DFT results

## Mg diffusion along the (11-21)[1-100] symmetric tilt grain boundary in hcp Ru
DFT-PBEsol results
remark: the same calculation in r2SCAN missed its lab check
Ea along [1-100], with any defect formation energy included: 3.43 eV
Ea along [11-2-6], with any defect formation energy included: 3.43 eV
activation energy difference relative to bulk diffusion, along the easiest direction: -1.73 eV
segregation-corrected activation energy difference, Qgb + E_seg − Q_bulk (easiest direction): -2.36 eV